Simulation summary

At the PBEsol level, K3TaNb2O9 (space group Cm, monoclinic) (under biaxial strain of +2% in the (100) plane) shows a longest distance from O to its first shell of neighbours of 2.181 Å and a strain normal to the (100) plane of -1.460 %. At the SevenNet-l3i5 (machine-learned potential) level, Ag3P (space group P63/mmc) (remark: without LO-TO splitting) shows a top optical phonon of 254 cm-1. At the PBEsol level, HfTa3C4 (space group Pm-3m) shows an energy of formation of -0.78 eV/atom. According to PBEsol, IrRh2Co3 (space group Cm, monoclinic) (strained +2.25% in shear between [010] and [001]) has a calculated band gap of 0.00 eV.